First-principles data

r2SCAN-D4/SMD//B3LYP-D4 gives the Si-N bond-breaking reaction in wet etching of silicon nitride (modeled as a Si(NH<sub>2</sub>)<sub>3</sub>-NH<sub>2</sub> cluster) by aqueous HF<sub>2</sub>⁻ with NH<sub>4</sub>⁺ (microsolvated by 3 additional H2O, c(preassociated etchant) = 1 mol/L, associative path) (remark: this method missed its lab check; the change with temperature is unreliable; ωB97M-V's Si-N barriers are far below those from measured etch rates) a common logarithm of the transition-state theory (TST) rate per bond per second with 1 molar pre-associated etchant at 80 °C of 8.7.
LC-ωPBE-D3(BJ)/SMD//B3LYP-D4 predicts that the aqueous cleavage of the Si-N bond of Si(NH2)2F-NHSiH3 (a cluster model of silicon nitride) by NH2OH (by its O) (with 3 extra explicit water molecules and 1 M etchant, via an associative route) (remark: this method missed its lab check; the change with temperature is unreliable; probably overstates the barrier, as another protonated group would leave first; ωB97M-V's Si-N barriers are far below those from measured etch rates) has a log10(k<sub>Eyring</sub>/s⁻¹) per bond at 80 °C with 1 mol/L etchant of 4.3.
ωB97M-V/C-PCM//B3LYP-D4 gives the aqueous cleavage of the Al-O bond of [Al(OH)3-OSi(OH)3]⁻ (a cluster model of a silicate of Al) by acid hydrolysis with H3O⁺ (3 further explicit waters, etchant at 1 mol/L, hydrolysis) (remark: this method missed its lab check; the change with temperature is unreliable; the metal has fewer neighbors than in many solids, so may react far more easily than its film; the metal may hold too few waters; ωB97M-V's barriers on metals are below measured ones; forms with a further bridge, which can be much lower, were left out) a log10(k<sub>Eyring</sub>/s⁻¹) per bond at 80 °C with 1 mol/L etchant of 6.3 and a log10(k<sub>Eyring</sub>/s⁻¹) per bond at 160 °C with 1 mol/L etchant of 7.5.
r2SCAN-D4/SMD//B3LYP-D4 gives the aqueous cleavage of the W-O bond of WO2(OH)-OWO2OH (a cluster model of WO3) by OH⁻ (1 further explicit water, etchant at 1 mol/L, hydrolysis) (remark: this method missed its lab check; the change with temperature is unreliable; the metal has fewer neighbors than in many solids, so may react far more easily than its film; the metal may hold too few waters; with so few waters the separated reactants lie too high, so the etchant seems too reactive; ωB97M-V's barriers on metals are below measured ones; forms with a further bridge, which can be much lower, were left out) a log10(k<sub>Eyring</sub>/s⁻¹) per bond at 80 °C with 1 mol/L etchant of 11.1.
r2SCAN-D4/SMD//B3LYP-D4 gives the cleavage of the Ga–O bond by HF in water for the GaF<sub>2</sub>(H<sub>2</sub>O)-OGa(OH)<sub>2</sub>(H<sub>2</sub>O) cluster model of Ga<sub>2</sub>O<sub>3</sub> (with 3 extra explicit water molecules and 1 M etchant, route where the new group first attaches to the metal) (remark: this method missed its lab check; the change with temperature is unreliable; the metal has fewer neighbors than in many solids, so may react far more easily than its film; the metal may hold too few waters; ωB97M-V's barriers on metals are below measured ones; forms with a further bridge, which can be much lower, were left out) a log10(k<sub>Eyring</sub>/s⁻¹) per bond at 80 °C with 1 mol/L etchant of 9.9.
LC-ωPBE-D3(BJ)/SMD//B3LYP-D4 gives the aqueous cleavage of the Ga-N bond of [Ga(OH)3-NH2]⁻ (a cluster model of GaN in an alkali) by HF with H3O⁺ (with 3 extra waters treated explicitly, 1 mol L⁻¹ preassembled etchant, metal first coordinates the incoming group) (remark: this method missed its lab check; the change with temperature is unreliable; the metal has fewer neighbors than in many solids, so may react far more easily than its film; the metal may hold too few waters; ωB97M-V's barriers on metals are below measured ones) a common logarithm of the transition-state theory (TST) rate per bond per second with 1 molar pre-associated etchant at 80 °C of 7.2.
PBE0-D3(BJ)/SMD//B3LYP-D4 gives the aqueous cleavage of the Ti-N bond of Ti(OOH)(OH)2-NHTi(OH)3 (a cluster model of titanium nitride in peroxide) by HF2⁻ (3 further explicit waters, etchant at 1 mol/L, a path on which the metal first binds the new group) (remark: this method missed its lab check; the change with temperature is unreliable; the metal has fewer neighbors than in many solids, so may react far more easily than its film; the metal may hold too few waters; ωB97M-V's barriers on metals are below measured ones; forms with a further bridge, which can be much lower, were left out) a log10(k<sub>Eyring</sub>/s⁻¹) per bond at 80 °C with 1 mol/L etchant of 7.5.
PBE0-D3(BJ)/SMD//B3LYP-D4 predicts that the cleavage of the Ge–O bond by H<sub>3</sub>PO<sub>4</sub> in water for the Ge(OH)<sub>3</sub>-OGeH<sub>3</sub> cluster model of GeO<sub>2</sub> (with 3 extra explicit water molecules and 1 M etchant, via an associative route) (remark: this method missed its lab check; the change with temperature is unreliable) has a log10(k<sub>Eyring</sub>/s⁻¹) per bond at 80 °C with 1 mol/L etchant of 5.7 and a log10(k<sub>Eyring</sub>/s⁻¹) per bond at 160 °C with 1 mol/L etchant of 4.8.
LC-ωPBE-D3(BJ)/SMD//B3LYP-D4 gives the cleavage of the Si–O bond by HF in water for the Si(OSiH<sub>3</sub>)(OH)<sub>2</sub>-OSiH<sub>3</sub> cluster model of SiO<sub>2</sub> (no further explicit waters, etchant at 1 mol/L, associative path) (remark: this method missed its lab check; the change with temperature is unreliable) a log10(k<sub>Eyring</sub>/s⁻¹) per bond at 80 °C with 1 mol/L etchant of -3.3.
PBE0-D3(BJ)/SMD//B3LYP-D4 predicts that the aqueous cleavage of the Si-O bond of Si(CH3)3-OSi(CH3)2(OSi(CH3)3) by acid hydrolysis with H3O⁺ (adduct-free direct pathway, 1 M etchant, 3 added explicit waters) (remark: this method missed its lab check; the change with temperature is unreliable; probably too high, as the hydronium must stay beside the bond) has a log10(k<sub>Eyring</sub>/s⁻¹) per bond at 80 °C with 1 mol/L etchant of -2.1 and a log10(k<sub>Eyring</sub>/s⁻¹) per bond at 160 °C with 1 mol/L etchant of -0.8.
r2SCAN-D4/SMD//B3LYP-D4 predicts that the GeH<sub>2</sub>(SiH<sub>3</sub>)-SiH<sub>3</sub> + Cl<sub>2</sub> reaction in water (Ge–Si bond oxidation, cluster model of SiGe) (oxidation by a one-step mechanism, 1 mol dm⁻³ etchant, 3 explicit water molecules added) (remark: this method missed its lab check; the change with temperature is unreliable; ωB97M-V's barriers for Ge and SiGe are far above those from measured etch rates) has a log10(k<sub>Eyring</sub>/s⁻¹) per bond at 80 °C with 1 mol/L etchant of 1.2.
PBE0-D3(BJ)/SMD//B3LYP-D4 predicts that the aqueous-phase hydrolysis of the Ga-As linkage by water in the Ga(OH)<sub>2</sub>(H<sub>2</sub>O)-AsH<sub>2</sub> cluster representing GaAs (no further explicit waters, etchant at 1 mol/L, hydrolysis) (remark: this method missed its lab check; the change with temperature is unreliable; the metal has fewer neighbors than in many solids, so may react far more easily than its film; the metal may hold too few waters; ωB97M-V's barriers on metals are below measured ones) has a lg(k/s⁻¹) per bond from Eyring theory in pure H2O at 80 °C of -0.1 and a lg(k/s⁻¹) per bond from Eyring theory in pure H2O at 160 °C of 1.3.
LC-ωPBE-D3(BJ)/SMD//B3LYP-D4 predicts that Si–Si bond rupture in aqueous medium with F⁻ as the etching species (silicon represented by the cluster Si(SiH<sub>3</sub>)<sub>2</sub>(OH)–SiH<sub>3</sub>) (with 3 extra explicit water molecules and 1 M etchant, via an associative route) (remark: this method missed its lab check; the change with temperature is unreliable) has a log10(k<sub>Eyring</sub>/s⁻¹) per bond at 80 °C with 1 mol/L etchant of -2.4.
ωB97M-V/C-PCM//B3LYP-D4 predicts that the splitting of Hf(OH)<sub>3</sub>-OHf(OH)<sub>3</sub> (model cluster for HfO<sub>2</sub>) at its Hf–O bond by aqueous HF with two etchant molecules taking part (with 3 extra waters treated explicitly, 1 mol L⁻¹ preassembled etchant, metal first coordinates the incoming group) (remark: this method missed its lab check; the change with temperature is unreliable; the metal has fewer neighbors than in many solids, so may react far more easily than its film; the metal may hold too few waters; ωB97M-V's barriers on metals are below measured ones; forms with a further bridge, which can be much lower, were left out) has a common logarithm of the transition-state theory (TST) rate per bond per second with 1 molar pre-associated etchant at 80 °C of 1.5.
ωB97M-V/C-PCM//B3LYP-D4 predicts that Si-H bond cleavage in SiH(SiH<sub>3</sub>)<sub>2</sub>-H (Si cluster model) by aqueous F⁻ (with 4 extra explicit water molecules and 1 M etchant, via an associative route) (remark: this method missed its lab check; the change with temperature is unreliable) has a log10(k<sub>Eyring</sub>/s⁻¹) per bond at 80 °C with 1 mol/L etchant of -4.9.
DLPNO-CCSD(T)/CBS//B3LYP-D4 plus ωB97M-V/SMD solvation gives the aqueous Si(SiH<sub>3</sub>)(OH)<sub>2</sub>-SiH<sub>3</sub> + H<sub>3</sub>O⁺ reaction (acid hydrolysis of the Si–Si bond in a cluster model of silicon) (adduct-free direct pathway, 1 M etchant, 3 added explicit waters) (remark: this method missed its lab check; the change with temperature is unreliable; probably too high, as the hydronium must stay beside the bond) a log10(k<sub>Eyring</sub>/s⁻¹) per bond at 80 °C with 1 mol/L etchant of -11.1 and a log10(k<sub>Eyring</sub>/s⁻¹) per bond at 160 °C with 1 mol/L etchant of -8.7.
PBE0-D3(BJ)/SMD//B3LYP-D4 gives the aqueous cleavage of the Si-O bond of Si(OH)3-OGe(OH)3 (a cluster model of SiGe's oxide) by acid hydrolysis with H3O⁺ (3 further explicit waters, etchant at 1 mol/L, associative path) (remark: this method missed its lab check; the change with temperature is unreliable; probably too high, as the hydronium must stay beside the bond) a log10(k<sub>Eyring</sub>/s⁻¹) per bond at 80 °C with 1 mol/L etchant of -1.7 and a log10(k<sub>Eyring</sub>/s⁻¹) per bond at 160 °C with 1 mol/L etchant of -1.2.
ωB97M-V/C-PCM//B3LYP-D4 gives the combined attack of HF and H<sub>3</sub>O⁺ on a Sc(OH)F(H<sub>2</sub>O)-OSc(OH)<sub>2</sub>(H<sub>2</sub>O) cluster representing Sc<sub>2</sub>O<sub>3</sub> with Sc–O bond rupture in aqueous medium (with 3 extra waters treated explicitly, 1 mol L⁻¹ preassembled etchant, metal first coordinates the incoming group) (remark: this method missed its lab check; the change with temperature is unreliable; the metal has fewer neighbors than in many solids, so may react far more easily than its film; the metal may hold too few waters; ωB97M-V's barriers on metals are below measured ones; forms with a further bridge, which can be much lower, were left out) a common logarithm of the transition-state theory (TST) rate per bond per second with 1 molar pre-associated etchant at 80 °C of 4.2.
ωB97M-V/C-PCM//B3LYP-D4 gives aqueous Si-N bond scission in Si(NH<sub>2</sub>)<sub>3</sub>-NHSi(NH<sub>2</sub>)<sub>3</sub> (a cluster representing silicon nitride) by HF in the presence of H<sub>3</sub>O⁺ (microsolvated by 3 additional H2O, c(preassociated etchant) = 1 mol/L, associative path) (remark: this method missed its lab check; the change with temperature is unreliable; probably overstates the barrier, as another protonated group would leave first; ωB97M-V's Si-N barriers are far below those from measured etch rates) a common logarithm of the transition-state theory (TST) rate per bond per second with 1 molar pre-associated etchant at 80 °C of 3.8.
LC-ωPBE-D3(BJ)/SMD//B3LYP-D4 gives the aqueous hydrolysis of the Si-N bond of Si(OH)<sub>3</sub>-NH<sub>2</sub> (Si3N4 cluster model) assisted by F⁻ (with 3 extra explicit water molecules and 1 M etchant, via an associative route) (remark: this method missed its lab check; the change with temperature is unreliable; a lower path may exist; ωB97M-V's Si-N barriers are far below those from measured etch rates) a log10(k<sub>Eyring</sub>/s⁻¹) per bond at 80 °C with 1 mol/L etchant of 2.0.
ωB97M-V/C-PCM//B3LYP-D4 predicts that HF-assisted hydrolysis of the Ge–Ge bond in the germanium cluster model Ge(GeH<sub>3</sub>)(OH)<sub>2</sub>-GeH<sub>3</sub> in aqueous solution (adduct-free direct pathway, 1 M etchant, 3 added explicit waters) (remark: this method missed its lab check; the change with temperature is unreliable; ωB97M-V's barriers for Ge and SiGe are far above those from measured etch rates) has a log10(k<sub>Eyring</sub>/s⁻¹) per bond at 80 °C with 1 mol/L etchant of -13.6.
r2SCAN-D4/SMD//B3LYP-D4 gives the aqueous reaction of HF with Sn(OH)<sub>3</sub>-NHSn(OH)<sub>3</sub> (a model cluster for the oxidised surface of tin nitride) that breaks the Sn–N bond (with 3 extra explicit water molecules and 1 M etchant, route where the new group first attaches to the metal) (remark: this method missed its lab check; the change with temperature is unreliable; the metal has fewer neighbors than in many solids, so may react far more easily than its film; the metal may hold too few waters; ωB97M-V's barriers on metals are below measured ones; forms with a further bridge, which can be much lower, were left out) a log10(k<sub>Eyring</sub>/s⁻¹) per bond at 80 °C with 1 mol/L etchant of 4.4.
PBE0-D3(BJ)/SMD//B3LYP-D4 predicts that the aqueous cleavage of the Si-O bond of Si(OH)-O at a corner of the prism Si6O9, on the edge between its two triangles, whose other corners bear H (a cluster model of SiO2) by HF (with 3 extra explicit water molecules and 1 M etchant, via an associative route) (remark: this method missed its lab check; the change with temperature is unreliable) has a log10(k<sub>Eyring</sub>/s⁻¹) per bond at 80 °C with 1 mol/L etchant of 1.5.
r2SCAN-D4/SMD//B3LYP-D4 predicts that aqueous-phase Si-C bond scission by acidic hydrolysis (H<sub>3</sub>O⁺) in the Si(OH)<sub>3</sub>-CH<sub>2</sub>CH<sub>2</sub>SiH<sub>3</sub> cluster model of SiC or SiCO (3 additional explicit water molecules, 1 M etchant, dissociative pathway) (remark: this method missed its lab check; the change with temperature is unreliable; probably too high, as the hydronium must stay beside the bond) has a log10(k<sub>Eyring</sub>/s⁻¹) per bond at 80 °C with 1 mol/L etchant of -14.4 and a log10(k<sub>Eyring</sub>/s⁻¹) per bond at 160 °C with 1 mol/L etchant of -11.0.
r2SCAN-D4/SMD//B3LYP-D4 gives the aqueous cleavage of the Si-Si bond of SiH2(OH)-SiH2PH2 (a cluster model of phosphorus-doped silicon) by OH⁻ (3 further explicit waters, etchant at 1 mol/L, associative path) (remark: this method missed its lab check; the change with temperature is unreliable) a log10(k<sub>Eyring</sub>/s⁻¹) per bond at 80 °C with 1 mol/L etchant of 4.6.
ωB97M-V/C-PCM//B3LYP-D4 gives Si-O cleavage by aqueous acetic acid in a Si(OSiH<sub>3</sub>)(OH)<sub>2</sub>-OSiH<sub>3</sub> cluster representing SiO<sub>2</sub> (with 3 extra explicit water molecules and 1 M etchant, via an associative route) (remark: this method missed its lab check; the change with temperature is unreliable) a log10(k<sub>Eyring</sub>/s⁻¹) per bond at 80 °C with 1 mol/L etchant of -1.9.
LC-ωPBE-D3(BJ)/SMD//B3LYP-D4 gives the aqueous cleavage of the In-P bond of In(OH)2(H2O)-PH2 (a cluster model of InP) by OH⁻ (3 further explicit waters, etchant at 1 mol/L, hydrolysis) (remark: this method missed its lab check; the change with temperature is unreliable; the metal has fewer neighbors than in many solids, so may react far more easily than its film; the metal may hold too few waters; ωB97M-V's barriers on metals are below measured ones) a log10(k<sub>Eyring</sub>/s⁻¹) per bond at 80 °C with 1 mol/L etchant of -4.2.
r2SCAN-D4/SMD//B3LYP-D4 gives aqueous Si-H hydrolysis of the SiGe model cluster Si(GeH<sub>3</sub>)(SiH<sub>3</sub>)(OH)-H by H2O (direct mechanism in pure water, no adduct, 3 extra explicit H2O) (remark: this method missed its lab check; the change with temperature is unreliable) a lg(k/s⁻¹) per bond from Eyring theory in pure H2O at 80 °C of -1.3 and a lg(k/s⁻¹) per bond from Eyring theory in pure H2O at 160 °C of -0.2.
PBE0-D3(BJ)/SMD//B3LYP-D4 predicts that Si–O bond cleavage in Si(OSiH<sub>3</sub>)<sub>2</sub>(OCH<sub>3</sub>)-OSiH<sub>3</sub> (a cluster model of SiO<sub>2</sub>) by OH⁻ in aqueous solution (with 3 extra explicit water molecules and 1 M etchant, via an associative route) (remark: this method missed its lab check; the change with temperature is unreliable) has a log10(k<sub>Eyring</sub>/s⁻¹) per bond at 80 °C with 1 mol/L etchant of 2.0.
LC-ωPBE-D3(BJ)/SMD//B3LYP-D4 gives the H<sub>3</sub>PO<sub>4</sub>-aided B-O hydrolysis step in the aqueous etching of borosilicate glass (cluster model BF<sub>2</sub>-OSi(OH)<sub>3</sub>) (with 3 extra explicit water molecules and 1 M etchant, via an associative route) (remark: this method missed its lab check; the change with temperature is unreliable) a log10(k<sub>Eyring</sub>/s⁻¹) per bond at 80 °C with 1 mol/L etchant of 5.8 and a log10(k<sub>Eyring</sub>/s⁻¹) per bond at 160 °C with 1 mol/L etchant of 7.2.
ωB97M-V/C-PCM//B3LYP-D4 predicts that aqueous-phase scission of the silicon–oxygen bond in Si(OH)<sub>2</sub>F-OSiH<sub>3</sub> (a molecular model for SiO<sub>2</sub>) by the F⁻ ion (with 3 extra explicit water molecules and 1 M etchant, via an associative route) (remark: this method missed its lab check; the change with temperature is unreliable) has a log10(k<sub>Eyring</sub>/s⁻¹) per bond at 80 °C with 1 mol/L etchant of 3.6.
ωB97M-V/C-PCM//B3LYP-D4 predicts that H<sub>3</sub>PO<sub>4</sub>-assisted hydrolysis of the Ge–Ge bond in the germanium cluster model GeH<sub>2</sub>(GeH<sub>3</sub>)-GeH<sub>3</sub> in aqueous solution (adduct-free direct pathway, 1 M etchant, 3 added explicit waters) (remark: this method missed its lab check; the change with temperature is unreliable; ωB97M-V's barriers for Ge and SiGe are far above those from measured etch rates) has a log10(k<sub>Eyring</sub>/s⁻¹) per bond at 80 °C with 1 mol/L etchant of -16.9 and a log10(k<sub>Eyring</sub>/s⁻¹) per bond at 160 °C with 1 mol/L etchant of -13.2.